{"formula": "hydroxylated m-HfO₂(1̄11) with 2.3 terminal and 2.3 bridging OH groups per nm²", "case": "band of the bend of OH bonded to two Hf (the lower in wavenumber of 2 such; one mode per cell) at the reacting site before the step O-H* + SiMe2(NMe2)2 → O-SiMe2(NMe2)* + HNMe2, cell covering 1.3 square nanometres", "xc": "rev-vdW-DF2", "remark": "not checked against measurements", "infrared intensity (per cell, field normal to the surface) [km/mol]": 29}